Simulation summary

[optPBE-vdW] Sn6NiCoRe4 in Immm, no. 71 (remark: doubtful: the cell and its end members may not have kept one structure): formation energy referenced to the Cmmm phases of Re2CoSn3 and Re2NiSn3 = -6.849 meV atom⁻¹